Computed values

MACE-MPA-0+D3(BJ) (machine-learned potential) gives Si5GeN8 (Pm) an alloy formation enthalpy from the P63/m parent compounds Ge3N4 and Si3N4 of 8.735 meV atom⁻¹.